DFT results

At the r2SCAN+rVV10 on r2SCAN geometries level, the recoil ejection of SiCl from the surface of Si0.5Ge0.5(100)-(2×1) with one H on each dimer atom, then H replaced by Cl at 6.5 per nm² (kick along the outward normal to the group SiCl as a whole, which has 3 Si-Ge bonds to the surface and whose Si lies 2.03 Å below the highest atom, 1.22 nm² cell at 0 K) (remark: not checked against measurements) shows an energy to remove a neutral SiCl fragment to infinity without any relaxation of 5.88 eV.

At the r2SCAN+rVV10 on r2SCAN geometries level, the recoil ejection of AlF from the surface of clean Al(110) surface after addition of 6.7 F/nm² (kick along the outward normal to the group AlF as a whole, which has 4 Al-F bonds to the surface and whose Al lies 1.64 Å below the highest atom, 0.90 nm² cell at 0 K) (remark: the same calculation in r2SCAN missed its lab check on differences between elements' cohesive energies) shows an energy to remove a neutral AlF fragment to infinity without any relaxation of 6.88 eV.

At the DFT-r2SCAN level, the recoil ejection of O from the surface of rearranged form of amorphous Al2O3 with F (kick along the outward normal to the O atom, which has 3 O-Al bonds to the surface and lies 1.41 Å below the highest atom, 1.11 nm² cell at 0 K) (remark: not checked against measurements; a learned potential made the glass) shows an unrelaxed removal energy of neutral O (all atoms fixed) of 10.00 eV.

At the r2SCAN+rVV10 on r2SCAN geometries level, the recoil ejection of HfF from the surface of originally bare monoclinic HfO2(-111) to which HF has been added at 3.1 per nm² (kick along the outward normal to the group HfF as a whole, which has 5 Hf-O bonds to the surface and whose Hf lies 2.23 Å below the highest atom, 1.31 nm² cell at 0 K) (remark: not checked against measurements) shows an energy to remove a neutral HfF fragment to infinity without any relaxation of 20.44 eV.